Calculated properties

- NaAlP2S6 (P-31c): r²SCAN calculated density 2.31 g cm⁻³, E_hull (compound itself excluded from the hull) 29 meV/atom, E_coh per atom 3.66 eV/atom
- Ni7O8 (Fm-3m): r²SCAN+U net spin moment 0.00 μB per atom
- C15 ScAl2: r²SCAN E_f -0.53 eV/atom; vs observed: formation enthalpy = -141.6 kJ/mol (reaction calorimetry)
- Tb2MgNi2 (No. 127): vdW-DF-cx (remark: 4f moments left out) net spin moment 0.00 μB per atom
- IrO2 (Pa-3), gap: HSE06: Meep, on r²SCAN reticle-induced offset in best focus between two pitches 6.7 nm, dense-line contrast of the mask 98.7 %
- RaF2 (Fm-3m): HSE06 calculated smallest direct band-gap energy Eg,dir 8.16 eV, calculated Eg^SOC 7.62 eV
- TiVO4 (No. 65): Meep, on r²SCAN+U with the gap of HSE06 extinction ratio of the wire-grid polariser at a wavelength of 248 nm 45.1 dB, wire-grid transmission for the passed polarisation at 248 nm 41 %
- orthorhombic perovskite YInO3: HSE06 ion-clamped dielectric constant 4.01, lowest zone-center optical phonon frequency 55 cm-1, highest phonon frequency at Γ with the non-analytical term correction 671 cm-1
- Hf3InC2 (No. 194): r²SCAN B0 160 GPa
- La3SbN2 (No. 11), temperature: 300: r²SCAN κL along c at 300 K (r2SCAN-BTE) 1.35 W/m-K
- YCu2Ge2 (I4/mmm): r²SCAN+rVV10 net spin moment 0.00 μB per atom
- Li2RuO3 (No. 12): r²SCAN (remark: the magnetic order is undecided) largest site-resolved magnetic moment 0.58 Bohr magnetons, magnetization 0.00 T, absolute spin polarisation at the Fermi level 0.00 %, magnetic energy difference ΔE = E_other − EFM (lowest-energy other order) -1 meV per magnetic atom
- B2CS (No. 122): r²SCAN calculated density 3.09 g cm⁻³, E_hull (compound itself excluded from the hull) 75 meV/atom, E_coh per atom 5.96 eV/atom
- ZrTa4N (No. 139), spin-orbit: if heavy: the Boltzmann equation for a metal (r²SCAN, scaled by Ziman's formula, with PBEsol's spin-orbit correction) electron-phonon resistivity at 77 K in the Ziman approximation 4.35 micro-ohm cm
- pyrite-type CdSe2 (No. 205), temperature: 300: Boltzmann equation in PBEsol mean κL at 300 K (BTE, PBEsol) 1.34 W/m-K, PBEsol Boltzmann-transport lattice thermal conductivity κl along the lowest-κ direction at 300 K 1.34 W/m-K, PBEsol-BTE phonon thermal conductivity anisotropy factor (maximum/minimum) at T = 300 K 1.00, mean relative phonon linewidth at 300 K (BTE, PBEsol) 5.17 %, interband tunnelling share of κ_lat at 300 K (Boltzmann equation, PBEsol functional) 16.90 %
- CuMg2O3 (No. 71): r²SCAN+U mean atomic volume 9.3 Å^3/atom